First-principles data

partially F-exchanged GaN(101̄0) (1.0 OH per nm² replaced by F), originally with one OH on each top Ga and one H on each top N, 0.99 nm² cell by r2SCAN+rVV10 (remark: from a provisional projection) => mean F-Ga ICOHP (added F bonded to 1 Ga) -6.71 eV, mean F-Ga bond order ICOBI (added F bonded to 1 Ga) 0.61
F-covered GaAs(110) at a coverage of 17.7 F atoms/nm², starting from the clean surface, 1.35 nm² cell by r2SCAN+rVV10 (remark: a rebuilt layer, which a real surface needn't reach; from a provisional projection) => mean F-Ga ICOHP (added F bonded to 2 Ga, with at least one of those over 0.6 Å above it) -4.29 eV, mean F-Ga bond order ICOBI (added F bonded to 2 Ga, with at least one of those over 0.6 Å above it) 0.38